First-principles data

We ran GGA-PBEsol on the Ga–vacancy pair moving on the Si sublattice in 4H-silicon carbide in P6₃mc (path: the lowest for long-range travel within one plane, charge -1) (remark: a rival form or path lies close; the pair may not be bound; the supercell may bias an open shell's anisotropy; not checked against measurements) and found that its strain derivative of the migration barrier for biaxial strain in the (001) plane (tensile positive) is -296 meV/%, its minimum strain derivative of the migration barrier over orientations, uniaxial stress along [100] (tensile strain positive) is -174 meV/% and its largest (most positive) strain coefficient of the migration energy among orientations, under uniaxial tension along [100] is -20 meV/%.